[transition-state theory on optB88-vdW//r²SCAN+rVV10] methyl-functionalized amorphous SiO2 (model of SiOCH) with 2.8 Si-CH3/nm² and 1.4 OH/nm², reaction O-[C3H9Si]* + TaCl5 → O-TaCl4* + [C3H9Si]Cl at a full inhibitor layer of (dimethylamino)trimethylsilane (bound by SiMe3(NMe2) + H* → SiC3H9* + C2H7N; 0.7 per nm²), 1.45 nm² cell, gas at 10 Pa (remark: not checked against measurements; one patch of a glass that a learned potential made; the slab may have a lower form; with estimated vibrations): log10 of the net rate per site in s⁻¹, ignoring competing reactions (250 °C) = -10.8, log10 of the net rate per site in s⁻¹, ignoring competing reactions (400 °C) = -8.6, log10 of the net rate per site in s⁻¹, ignoring competing reactions (550 °C) = -7.1